Calculated properties

Formula  Symmetry  Case  Functional  Bulk modulus K [GPa]  observed
CuAgIn2Te4  I-4  -  GGA-PBEsol  47  -
HfZrCAs  P3m1  -  GGA-PBEsol  168  -
Ag3Pt  Pm-3m  -  GGA-PBEsol  153  -
Al3NAs2  I-4m2  -  GGA-PBEsol  95  -
gamma-titanium aluminide  P4/mmm  -  PET-OMAD-S (machine-learned potential)  107  TiAl (γ, P4/mmm): bulk modulus = 110 GPa (298 K)
MgZnSe2  R-3m  -  PET-MAD-S 1.6 (machine-learned potential)  71  -
ordered Sc0.5In0.5N  P3m1  ε_biax = -2% in the (0001) plane  GGA-PBEsol  154  -
W2Al3  I4/mmm  -  r²SCAN  166  -
TaRuNiAl  P4mm  -  GGA-PBEsol  210  -
Ti3CdC  Pm-3m  -  GGA-PBEsol  158  -
rock-salt scandium monoselenide  -  -  PET-OMAD-S (machine-learned potential)  96  -
Al2CGe  P63/mmc  -  r²SCAN  130  -